When stannite Ag2CdGeSe4 (space group I-42m) is calculated with PET-OMAD-S (machine-learned potential), the incompressibility is 54 GPa.
We ran GGA-PBEsol on hexagonal Zr₂CSb (space group P6₃/mmc, hexagonal) and found that its incompressibility is 144 GPa.
When orthorhombic ordered W₀.₅Mo₀.₅Pt (space group Pmmm, orthorhombic) is calculated with PET-OMAD-S (machine-learned potential), the incompressibility is 295 GPa.
We ran GGA-PBEsol on GeHf2Te3 (space group P-3m1) and found that its incompressibility is 54 GPa.